initially clean Cu(111) surface with F at a coverage of 9.1 × 10¹⁴ cm⁻², recoil ejection of CuF from the surface, kick along the outward normal to the group CuF as a whole with ligands that it shared with its neighbours, which has 9 Cu-Cu, 1 Cu-F and 2 F-Cu bonds to the surface and whose Cu lies 1.33 Å below the highest atom, 0.66 nm² cell at 0 K, one trajectory after a recoil of 6.213 eV / r2SCAN molecular dynamics (remark: may be off, as the trajectory didn't conserve energy well) / force pulling the CuF back (at 14.7 fs) 2.44 eV/Å / force pulling the CuF back (at 29.21 fs) 1.93 eV/Å / force pulling the CuF back (at 46.89 fs) 1.42 eV/Å / force pulling the CuF back (at 64.09 fs) 1.48 eV/Å / force pulling the CuF back (at 85.97 fs) 1.16 eV/Å / force pulling the CuF back (at 112.09 fs) 0.63 eV/Å